First-principles data

Compound & System & Method & Result & experiment \\
\hline
willemite (Zn2SiO4) & Zn-site Mg (Mg_Zn) (site 1 of 2), 1 in 12 & HSE06 & calculated max. energy gap near EF 4.870 eV; calculated energy gap between occupied and unoccupied states 4.870 eV & undoped Zn2SiO4 (willemite, R-3): band gap 5.4 eV \\
Ru2IrO6 & (0001) film, about 8 Å thick ({111} on the underlying cubic axes), with Se for the outermost O & GGA-PBEsol & ⟨dNN⟩ 2.188 Å; z_max − z_min of the atomic positions 8.857 Å; shortest interatomic distance between a substituted site and the remainder of the film 2.445 Å & - \\